DFT results

TiSi [Pnma], free-standing 0.48 nm diameter [001] nanowire, 6 atoms per repeat, as Ti3Si3; RPBE on rescaled r2SCAN geometries (remark: partly reconstructed from the ideal cut; functionals differ widely on its moments); density of states at the Fermi level 0.580 states/(eV atom)
a-SiO2 (4.1 OH/nm²), reaction WCl5 → WCl4* + Cl*, supercell area 1.45 nm², p_gas = 10 Pa; transition-state theory on r2SCAN+rVV10 (remark: this method missed its lab check on sticking probabilities; one patch of a glass that a learned potential made; the slab has a lower form; with estimated vibrations); log10 of the prefactor of the reaction from the adsorbed state in s⁻¹ (250 °C) 13.6; log10 of the rate constant of the reaction from the adsorbed state in s⁻¹ (250 °C) -15.6
amorphous indium gallium oxide with an atomic In:Ga ratio of 1:2, In atom (neighbours O at 2.14, 2.14, 2.18, 2.34, 2.59 and 2.60 Å; H at 1.90 Å; nearest metal In at 3.09 Å; 1.9 Å from the defect) at an O vacancy holding one H (charge +1; as H on metal; the missing O was bonded to 4 In; nearest metals In at 2.1 Å, In at 2.2 Å, In at 2.3 Å, Ga at 3.3 Å and In at 3.6 Å); r2SCAN ΔSCF (remark: not checked against measurements; a learned potential made the glass; without the cell's charged background, about 0.2 eV higher per unit of positive charge); core-level In 3d binding-energy shift (relative to its element's mean in the defect-free film) 0.64 eV
the gas-phase dissociative electron attachment e⁻ + Sb(OEt)2 → Sb(OEt)⁻ + OEt; r2SCAN-D4//ωB97X-D3(BJ) (remark: not checked against measurements; a structure keeps a stray imaginary mode); thermochemical threshold energy at 0 K 1.56 eV
hexagonal MoP [P-6m2, no. 187], vacancy-mediated Ru diffusion, replacing molybdenum, paired with a vacancy on the Mo sublattice, rich limits from elemental solids or vacancy formation energy falling to zero, secondary compounds ignored; optB86b-vdW on r2SCAN geometries (remark: the same calculation in r2SCAN missed its lab check; a structure wasn't relaxed in its final electronic state; a saddle isn't fully relaxed; diffusion in real samples may be far faster); activation energy of diffusion with equilibrium vacancies (Mo-rich) 5.97 eV; activation energy of diffusion with equilibrium vacancies (P-rich) 4.60 eV
ligand exchange reaction [Ce(H2O)8]³⁺ + C5H7O2⁻ → [Ce(C5H7O2)(H2O)7]²⁺ + H2O in water, ligand, in any protonation state: acetylacetonate; PBE0-D3(BJ)/SMD//B3LYP-D4 with no outer waters (remark: the same calculation in ωB97M-V/SMD missed its lab check; the method's mean absolute error on like measurements is 8.8 log units); log10 of the binding constant at 25 °C 13.6
the aqueous cleavage of the As-O bond of As(OH)2-OAs(OH)2 (a cluster model of the native oxide of a III-V compound of As) by water, 3 further explicit waters, in pure water, associative path; ωB97M-V/SMD//B3LYP-D4 (remark: this method missed its lab check; no saddle was found, so a constrained structure stands in for it); electronic energy of the second transition state relative to the separated reactants (As-O breaks) 38.6 kJ/mol
(Mg, La) co-substituted perovskite SrHfO3 (1 Mg on Hf sites and 2 La on Sr sites per 8 formula units), minimum-energy configuration among those examined, symmetry P1, at zero applied stress; r2SCAN+rVV10 (remark: not checked against measurements); share of O in the valence band edge 0.93; share of Hf in the conduction band edge 0.69; share of La in the conduction band edge 0.19; share of O in the conduction band edge 0.07; share of Sr in the conduction band edge 0.05
an isolated pair of neutral Si and Cd atoms, lowest electronic state found, relative to the separate atoms; scalar-relativistic PBE0 (remark: not checked against measurements); interaction energy (1.1 Å apart) 68.03 eV; interaction energy (1.2 Å apart) 44.19 eV; interaction energy (1.3 Å apart) 29.23 eV; interaction energy (1.4 Å apart) 19.51 eV; interaction energy (1.5 Å apart) 12.99 eV; interaction energy (1.6 Å apart) 8.520 eV
amorphous InGaZnO4 (cooled at 270 K/ps), Zn atom (bonded to 4 O; 3.52 Å from the defect) at interstitial H (charge -1; as H on metal; nearest metals Zn at 1.6 Å, In at 1.9 Å, Zn at 2.9 Å, In at 3.1 Å and Ga at 3.2 Å); r²SCAN (remark: not checked against measurements; a learned potential made the glass; usually not the lowest form at this charge; without the cell's charged background, about 0.2 eV higher per unit of positive charge; with the core hole its sign may differ); initial-state Zn 1s binding-energy shift (relative to its element's mean in the defect-free film) 0.06 eV; initial-state Zn 1s binding-energy shift (relative to the same atom without the defect) -0.08 eV
aqueous cleavage of the Sn-O bond of Sn(OH)3-OSn(OH)3 (a cluster model of SnO2) by oxalic acid, explicit solvation by 3 extra H2O, etchant conc. 1 M, alternate mechanism to the lowest found, via initial addition of the new ligand to the metal; ωB97M-V/SMD//B3LYP-D4 (remark: this method missed its lab check; rough, as a constrained structure stands in for a saddle; the metal has fewer neighbors than in many solids, so may react far more easily than its film; the metal may hold too few waters; ωB97M-V's barriers on metals are below measured ones; forms with a further bridge, which can be much lower, were left out); Gibbs energy barrier at 25 °C (largest rise from the reactants or any minimum reached first) 54.9 kJ/mol
gas-phase reaction AlH2Cl → AlH2 + Cl; ωB97M-V//PBE0-D3(BJ) (remark: not checked against measurements); reaction enthalpy at 298 K 510.0 kJ/mol
the C54 TiSi2(001) / 7 atomic planes of N-terminated rock-salt TaN(111) / C54 TiSi2(001) junction, listed from the bottom up, matched at 3:7:3 surface cells, strained by up to 0.4%, each crystal's close-packed rows turned from the last one's by 18° then 18°, with a the shortest axis and c the longest; r²SCAN (remark: an idealized interface); interlayer spacing (between the TaN and the upper TiSi2) 1.66 Å; shortest N-Si distance (between the TaN and the upper TiSi2) 1.82 Å; shortest N-Ti distance (between the TaN and the upper TiSi2) 1.99 Å; shortest Ta-Si distance (between the TaN and the upper TiSi2) 2.69 Å; shortest Ta-Ti distance (between the TaN and the upper TiSi2) 2.90 Å
the gas-phase dissociation AlFCl⁺ → AlF + Cl⁺; ωB97M-V//ωB97X-D3(BJ) (remark: not checked against measurements); dissociation energy at 0 K 7.59 eV
a free-standing (-101) film of 8 cation layers cut from monoclinic (P21/c) ZrO2, with 2 × (O replaced by 2 F) on each face per 35 Å² cell; PBEsol on r2SCAN+rVV10 geometries (remark: not checked against measurements); surface energy (mean of both faces, relative to the crystal and free HF and H2O at 0 K) -0.45 J/m2; energy relative to the bulk monoclinic (P21/c) phase and free HF and H2O at 0 K -124.3 meV per cation; energy change from the bare film (per O replaced by 2 F, taking up HF and giving off H2O, negative if favorable) -1.978 eV; magnitude of the difference between its faces' vacuum levels 0.00 eV
Ru(0001), with a quarter layer of O in hcp hollows (2×2), surface Ru atom (bonded to 9 Ru, and to Ga of the adsorbate; 1.2 Å below the adsorbate-free surface's top heavy atom) beside reacted GaCl3 (split into ClGa (on Ru) and 2 × Cl (on Ru)), coverage 0.99 per nm²; r2SCAN on r2SCAN+rVV10 geometries (remark: other products may be lower); Bader charge of Ru (ground state) -0.11 e; Bader charge of Ru (with the core hole, counting its charge) -0.41 e
Mo in place of one Si atom 3.2 Å below the Si-terminated Mo3Si(110) surface; RPBE on rescaled rev-vdW-DF2 geometries (remark: the same calculation in rev-vdW-DF2 missed its lab check on pure metals); substitution energy (Mo taken from solid Mo, Si returned to solid Si) 2.07 eV
the gas-phase reaction InCl2(NEtMe) → InCl2(NHMe) + C2H4; CCSD(T)//PBE0-D3(BJ) (remark: not checked against measurements); reaction enthalpy at 298 K 79.2 kJ/mol
amorphous indium zinc oxide with an atomic In:Zn ratio of 1:1, H atom (of a hydroxyl; nearest O at 0.976 and 2.04 Å; its O has In at 2.15 Å (which has 6 O), In at 2.23 Å (5 O), In at 2.43 Å (5 O)) at interstitial H (charge -1; as a hydroxyl; nearest metals In at 2.6 Å, In at 2.6 Å, Zn at 2.7 Å, In at 2.7 Å and Zn at 2.7 Å); LAK on r2SCAN geometries (remark: such values missed their lab check, which had only other elements; a learned potential made the glass; the structure isn't a minimum in HSE06; it may ionize in a larger cell; metals trap two of the electrons, and in HSE06 such forms are almost never as stable as charge +1; includes a lasting rearrangement of the glass); quadrupole coupling C_Q of ²H 0.265 MHz; field-gradient asymmetry η 0.04
isolated neutral Ga–Ta atom pair, lowest state found, E(AB) − E(A) − E(B); scalar-relativistic LDA (remark: not checked against measurements); interaction energy (0.8 Å apart) 444.3 eV; interaction energy (0.9 Å apart) 266.9 eV
gas-phase dissociative ionization e⁻ + EtCpH → C7H9 (SMILES C[CH]C1=CC=CC1) + H⁺ + 2 e⁻, parent molecule: 1-ethylcyclopentadiene; PBE0-D3(BJ)//ωB97X-D3(BJ); thermochemical threshold energy at 0 K 16.76 eV
the gas-phase ion-pair formation e⁻ + SnMe2(OH) → SnMe(OH)⁺ + CH3⁻ + e⁻; B2GP-PLYP-D3(BJ)//ωB97X-D3(BJ) (remark: not checked against measurements); thermochemical threshold energy at 0 K 9.42 eV
amorphous Si4O5N2, reaction Si-N + HF → Si-F + H-N of one molecule with one Si-N bond, at one 1.62 Å bond picked for a low transition state, with the attacked Si bonded to 3 N and 1 O, and the leaving N to 2 Si at an angle of 142° to the bond; transition-state theory on r2SCAN+rVV10 (remark: not checked against measurements; a learned potential made the glass; the highest of 3 saddles; rough, as the saddle's unstable mode wasn't resolved; the attacked bond doesn't fully break; a higher saddle may lie on the way; no tunnelling or back reaction); log10 of the prefactor in s⁻¹ (including the zero-point term, 25 °C) 13.3; log10 of the rate constant in s⁻¹ (once the molecule is beside the bond, 400 °C) 10.2; log10 of the rate per bond in s⁻¹ (in equilibrium with the gas at 1 bar, 400 °C) 7.4; log10 of the prefactor in s⁻¹ (including the zero-point term, 400 °C) 12.5; log10 of the rate constant in s⁻¹ (once the molecule is beside the bond, 900 °C) 10.9; log10 of the rate per bond in s⁻¹ (in equilibrium with the gas at 1 bar, 900 °C) 6.5
the reaction TiCp2* → Ti(cyclo[CCHCHCHCH])(Cp)* + H* on Si-terminated C54-TiSi2(111); optB88-vdW//rev-vdW-DF2 (remark: the same calculation in rev-vdW-DF2 missed its lab check); activation barrier from the adsorbed reactant 0.60 eV
pristine platinum (111) surface, one impact of a neutral 6.8 eV Xe atom, θi = 30° from the normal, impact parameters b1 = 1.24 Å and b2 = 1.32 Å (both top-layer Pt), Ts = 0 K; r2SCAN molecular dynamics (remark: one trajectory, not a mean); kinetic energy of the atoms that stay (at the run's end, after 403 fs) 1.37 eV; gain in potential energy (at the run's end, after 403 fs) 1.42 eV; energy carried off by the damping that stands for the surrounding solid (at the run's end, after 403 fs) 0.65 eV
Nb [Im-3m], N migration by the interstitial mechanism, path: the lowest for long-range travel; r²SCAN (remark: an unconfirmed saddle; the same calculation in PBEsol missed its lab check); lowest principal value of the saddle's elastic dipole less the ground state's orientation average (positive if it expands the crystal) -1.0 eV; middle principal value of the saddle's elastic dipole less the ground state's orientation average (positive if it expands the crystal) 4.4 eV; highest principal value of the saddle's elastic dipole less the ground state's orientation average (positive if it expands the crystal) 4.4 eV
isolated neutral Mg–Zn atom pair, lowest state found, impact parameter b = 0, vs. Ecm; scalar-relativistic MP2 (remark: not checked against measurements); distance of closest approach (at 1000 eV) 0.4461 Å; distance of closest approach (at 3000 eV) 0.2946 Å
the second intermediate in the aqueous cleavage of the Si-N bond of SiF3-NHSiH3 (a cluster model of silicon nitride) by water (helped by HF), 3 further explicit waters, etchant at 1 mol/L, associative path; at this point: adduct; B3LYP-D4/C-PCM; Si-N distance (bond to the leaving group) 1.958 Å; Si-O distance (new bond) 1.645 Å; angle between the new bond and the bond to the leaving group 88 degrees
gas-phase reaction SiH3Me + H2O → SiH2Me(OH) + H2; ωB97M(2)//PBE0-D3(BJ); reaction enthalpy at 298 K -78.8 kJ/mol
C2H5* → CH3CH* + H* on the Si-terminated Mo5Si3(110) surface; rev-vdW-DF2 (remark: not checked against measurements); reaction energy (each species adsorbed separately) -0.09 eV
Si(110) slab with H atoms on the remaining surface sites, band of the Si-H stretch of SiH bonded to three Si (2 modes per cell) at the reacting site after the step SiH3Cl(g) → SiH3* + Cl* (at two bonded surface atoms (bare Si and bare Si)), in-plane cell area of 1.3 nm²; GGA-PBEsol (remark: the product may have lower forms); harmonic wavenumber (intensity-weighted mean) 2098 cm-1
zinc-blende InP [F-43m, no. 216], Mo interstitial defect; HSE06 (remark: a lower state may be missing; a charge may not be stable; a further charge may be stable; this method missed its lab check); highest stable charge 3 e